Calculated properties

- missing In atom near the interface of Al₂O₃ on In₀.₅Ga₀.₅As(001) terminated by cations, 9.3 Å into the In0.5Ga0.5As from interface 2, the lower cation-terminated (001) face of In0.5Ga0.5As against Al2O3, at a site bonded to 4 As: HSE06 hybrid DFT (remark: one site in one model; this method missed its lab check) isotropic As-75 hyperfine coupling constant of the atom with the largest spin density, charge state -2 324.8 MHz